compound, symmetry, system, functional, remark, magnetic moment [μB per atom]
Nb₁₀Cr₃Si, "P6₃/mmc, no. 194", -, PBE, -, 0.00
WV2MoO10, P-4, "+2% uniaxial strain along [100], other dimensions held", r2SCAN, -, 0.14
V2PAsS6, Cm, -, r2SCAN, -, 0.40
SmNiFeSn2, I-4m2, -, PBEsol, -, 1.60
Na₂H₄NiSe₂O₁₀, "P1̄, no. 2", "biaxial ε_∥ = +2%, (100) plane", mBJ, -, 0.11
MnBiS2Cl, C2/m, +1% biaxial strain in the (001) plane, SCAN, -, 1.00
Bi4CoAl7O18, P2, -, r2SCAN, -, 0.00
VSSe, -, sheet, revPBE, -, 0.30
PbCoF₄, "I4/mcm, no. 140", -, PBE+U, -, 0.50
YVZr₂, "P3m1, no. 156", cell parameters taken from YHfZr₂, PBE, -, 0.42
GdCu₃In₃, "Pmmn, no. 59", -, PBE+U, -, 0.00
Hf₃V₂Se₁₀, "P3̄m1, no. 164", -, PBE+D3(BJ), -, 0.15
PdNi, "P6̄m2, no. 187", "biaxial ε_∥ = -1.5%, (101̄0) plane", PBE, -, 0.56
IrCo₂Pt, "I4̄m2, no. 119", "biaxial ε_∥ = +1%, (100) plane", PBEsol, -, 0.78
CoMnCSe, "Pmn2₁, no. 31", -, PBEsol, -, 0.48
Bi₂RuFeO₆, "Pmm2, no. 25", -, PBE, doubtful, 0.33
V3Ti2Ge3, P63/mcm, on the lattice of Hf3Ti2Ge3, PBE, -, 0.34
MnPTe₃, "C2/m, no. 12", "biaxial ε_∥ = -1%, (001) plane", vdW-DF, -, 0.00
CoMnAs2, Pmn21, at 8 GPa, LDA, -, 0.24
TlZnVO₄, "P2₁, no. 4", -, r2SCAN, -, 0.00
Tl₂MnF₄, "P4₁22, no. 91", -, r2SCAN, -, 0.71
CoZnTe₂, "P4̄m2, no. 115", "biaxial ε_∥ = +1.5%, (001) plane", r2SCAN, -, 0.00
MnPtNi₆, "P4/mmm, no. 123", cell parameters taken from MnCoNi₆, PBEsol, -, 0.72
KNaNiF4, Fmm2, at 5 GPa, r2SCAN, -, 0.00